First-principles data

1. Ti<sub>3</sub>Ru<sub>5</sub> (No. 229), keeping the Ti<sub>3</sub>Fe<sub>5</sub> lattice: PW91 theoretical bandgap energy 0.00 eV
2. Co<sub>2</sub>Cu<sub>2</sub>Al (No. 44): WC theoretical bandgap energy 0.00 eV